Computed values

Formula & Case & Functional & Remark & Result \\
\hline
a-GeO (atomic ratio Ge:O = 33.3:66.7) & interstitial carbon atom, mean over sites & HSE & this method missed its lab check; a learned potential made the glass; often inside a band & ε$_{vert}$(+1→+2) − E$_{VBM}$ -0.40 eV; energy separation from the vertical +1 → +2 level up to the conduction band edge 5.61 eV \\
a-Si$_{3}$N$_{4}$ & ruthenium atom occupying a silicon site, mean over sites & HSE & this method missed its lab check in oxides; a learned potential made the glass & ε$_{vert}$(-2→-1) − E$_{VBM}$ 1.97 eV; energy separation from the vertical -2 → -1 level up to the conduction band edge 2.24 eV \\
a-ZrO (atomic ratio Zr:O = 33.3:66.7) & cobalt atom occupying a zirconium site, mean over sites & HSE & this method missed its lab check; a learned potential made the glass; only 1 of 6 sites gave a value & ε$_{vert}$(0→+1) − E$_{VBM}$ -0.23 eV; energy separation from the vertical 0 → +1 level up to the conduction band edge 5.38 eV \\
a-WO (atomic ratio W:O = 25:75) & interstitial hydrogen atom, mean over sites & HSE & this method missed its lab check; a learned potential made the glass; only 1 of 6 sites gave a value & ε$_{vert}$(0→+1) − E$_{VBM}$ 2.09 eV; energy separation from the vertical 0 → +1 level up to the conduction band edge 1.68 eV \\
amorphous Al2O3 & Cr on Al's site, mean over sites & HSE & this method missed its lab check; a learned potential made the glass; often inside a band & ε$_{vert}$(0→+1) − E$_{VBM}$ -0.09 eV; energy separation from the vertical 0 → +1 level up to the conduction band edge 5.55 eV; ε$_{vert}$(0→-1) − E$_{VBM}$ 5.53 eV; energy separation from the vertical 0 → -1 level up to the conduction band edge -0.09 eV \\
a-HfSiNO (atomic ratio Hf:Si:N:O = 18.2:18.2:18.2:45.5) & nitrogen vacancy, mean over sites & HSE & this method missed its lab check in oxides; a learned potential made the glass; only 2 of 6 sites gave a value & ε$_{vert}$(0→-1) − E$_{VBM}$ 4.13 eV; energy separation from the vertical 0 → -1 level up to the conduction band edge 0.34 eV \\
a-SiO (atomic ratio Si:O = 33.3:66.7) & zinc atom occupying a silicon site, mean over sites & HSE & this method missed its lab check; a learned potential made the glass; HSE06 spreads holes too much in silica; often inside a band & ε$_{vert}$(0→-1) − E$_{VBM}$ 7.99 eV; energy separation from the vertical 0 → -1 level up to the conduction band edge -0.50 eV \\
a-HfSiO (atomic ratio Hf:Si:O = 16.7:16.7:66.7) & nickel atom occupying a hafnium site, mean over sites & HSE & this method missed its lab check; a learned potential made the glass & ε$_{vert}$(-1→-2) − E$_{VBM}$ 3.54 eV; energy separation from the vertical -1 → -2 level up to the conduction band edge 2.40 eV \\
amorphous MgAl2O4 & Cr on Mg's site, mean over sites & HSE & this method missed its lab check; a learned potential made the glass & ε$_{vert}$(+3→+2) − E$_{VBM}$ 1.67 eV; energy separation from the vertical +3 → +2 level up to the conduction band edge 3.53 eV; ε$_{vert}$(+2→+1) − E$_{VBM}$ 2.59 eV; energy separation from the vertical +2 → +1 level up to the conduction band edge 2.59 eV; ε$_{vert}$(+1→0) − E$_{VBM}$ 4.46 eV; energy separation from the vertical +1 → 0 level up to the conduction band edge 0.75 eV \\
amorphous SrTiO3 & interstitial Ag, mean over sites & HSE & this method missed its lab check; a learned potential made the glass; only 3 of 6 sites gave a value & ε$_{vert}$(+3→+2) − E$_{VBM}$ 2.20 eV; energy separation from the vertical +3 → +2 level up to the conduction band edge 2.67 eV \\
amorphous AlN & Ru on Al's site, mean over sites & HSE & this method missed its lab check in oxides; a learned potential made the glass; only 2 of 6 sites gave a value & ε$_{vert}$(+2→+3) − E$_{VBM}$ -0.97 eV; energy separation from the vertical +2 → +3 level up to the conduction band edge 4.57 eV \\
a-InO (atomic ratio In:O = 40:60) & interstitial silver atom, mean over sites & HSE & this method missed its lab check; a learned potential made the glass; only 2 of 6 sites gave a value & ε$_{vert}$(+3→+2) − E$_{VBM}$ 1.98 eV; energy separation from the vertical +3 → +2 level up to the conduction band edge 0.02 eV \\
amorphous SnO2 & interstitial Ag, mean over sites & HSE & this method missed its lab check; a learned potential made the glass; only 3 of 6 sites gave a value & ε$_{vert}$(+3→+2) − E$_{VBM}$ 2.01 eV; energy separation from the vertical +3 → +2 level up to the conduction band edge 0.25 eV \\
a-SiNO (atomic ratio Si:N:O = 40:40:20) & nickel atom occupying a silicon site, mean over sites & HSE & this method missed its lab check in oxides; a learned potential made the glass & ε$_{vert}$(-1→0) − E$_{VBM}$ 0.49 eV; energy separation from the vertical -1 → 0 level up to the conduction band edge 4.30 eV \\
a-HfO (atomic ratio Hf:O = 33.3:66.7) & copper atom occupying a hafnium site, mean over sites & HSE & this method missed its lab check; a learned potential made the glass; only 1 of 6 sites gave a value & ε$_{vert}$(-1→0) − E$_{VBM}$ 0.28 eV; energy separation from the vertical -1 → 0 level up to the conduction band edge 5.44 eV \\
a-TiO (atomic ratio Ti:O = 33.3:66.7) & interstitial platinum atom, mean over sites & HSE & this method missed its lab check; a learned potential made the glass & ε$_{vert}$(+3→+2) − E$_{VBM}$ 2.75 eV; energy separation from the vertical +3 → +2 level up to the conduction band edge 1.49 eV; ε$_{vert}$(+2→+3) − E$_{VBM}$ 0.28 eV; energy separation from the vertical +2 → +3 level up to the conduction band edge 3.96 eV; ε$_{vert}$(+1→+2) − E$_{VBM}$ 1.65 eV; energy separation from the vertical +1 → +2 level up to the conduction band edge 2.59 eV \\
amorphous Al3O3N & interstitial Ag, mean over sites & HSE & this method missed its lab check in oxides; a learned potential made the glass; only 2 of 6 sites gave a value & ε$_{vert}$(+1→0) − E$_{VBM}$ 4.61 eV; energy separation from the vertical +1 → 0 level up to the conduction band edge 0.14 eV \\
amorphous TeO2 & interstitial C, mean over sites & HSE & this method missed its lab check; a learned potential made the glass; only 2 of 6 sites gave a value & ε$_{vert}$(0→+1) − E$_{VBM}$ 0.29 eV; energy separation from the vertical 0 → +1 level up to the conduction band edge 3.61 eV \\